Simulation summary

crystal  space group  method  result
Ca1 Mg2 Ni1  #63  r²SCAN  ρλ along the worst axis 17.4 ×10⁻¹⁶ Ω m²
NbPd4Au  C2/m  r²SCAN  ρλ along the worst axis 15.3 ×10⁻¹⁶ Ω m²
Ga4 La1 Sc3  #51  r²SCAN  ρλ along the worst axis 26.0 ×10⁻¹⁶ Ω m²
ordered Hf0.5Zr0.5Co  #63  r²SCAN  ρλ along the worst axis 13.8 ×10⁻¹⁶ Ω m²; current spin polarization 46 %